{"compound": "Sc5Ru4Pt", "space_group": "P4/mmm", "method": "r²SCAN", "formation energy from the elements [eV atom⁻¹]": -0.76}
{"compound": "CoSb3P6O24", "space_group": "P1", "method": "r2SCAN+U", "formation energy from the elements [eV atom⁻¹]": -2.10}
{"compound": "TaRaF7", "space_group": "P2_1/m", "method": "r²SCAN", "formation energy from the elements [eV atom⁻¹]": -3.82}
{"compound": "Hg2Rb2Te2S", "space_group": "C2/m", "method": "r2SCAN+rVV10", "formation energy from the elements [eV atom⁻¹]": -0.72}
{"compound": "PdLi3F6", "space_group": "R-3", "method": "r²SCAN", "formation energy from the elements [eV atom⁻¹]": -2.46}
{"compound": "CdNaF3", "space_group": "R3c", "method": "r²SCAN", "formation energy from the elements [eV atom⁻¹]": -2.66}
{"compound": "ThAuNaSe3", "space_group": "Cmcm", "method": "r2SCAN+rVV10", "formation energy from the elements [eV atom⁻¹]": -1.35}
{"compound": "Y3AgN", "space_group": "Imma", "method": "r²SCAN", "formation energy from the elements [eV atom⁻¹]": -0.92}
{"compound": "PdIrMg4Ge2", "space_group": "P-6m2", "method": "r²SCAN", "formation energy from the elements [eV atom⁻¹]": -0.50}
{"compound": "Fe10Si", "space_group": "C2/m", "method": "r²SCAN", "formation energy from the elements [eV atom⁻¹]": -0.10}
{"compound": "Ni2CuCaBa2F14", "space_group": "C2/c", "method": "r2SCAN+U", "formation energy from the elements [eV atom⁻¹]": -3.00}
{"compound": "Pd3Mg2Sc3", "space_group": "Immm", "method": "r²SCAN", "formation energy from the elements [eV atom⁻¹]": -0.66}